Computed values

compound & symmetry & functional & computed band gap [eV] & experiment \\
\hline
orthorhombic Y$_{2}$PdGe$_{3}$ & Pmm2, no. 25 & r2SCAN meta-GGA & 0.00 & Y2PdGe3 (AlB2-derived hexagonal, P6/mmm): band gap = 0 eV (a metal, no gap) \\
orthorhombic InCrSe$_{3}$ & Pnma, no. 62 & HSE06 hybrid DFT & 1.78 & - \\
tetragonal Cs$_{2}$GaH$_{5}$ & I4mm, no. 107 & HSE06 hybrid DFT & 2.74 & - \\
tetragonal Cs$_{2}$HgSeBr$_{6}$ & I4/mmm, no. 139 & HSE06 hybrid DFT & 1.86 & - \\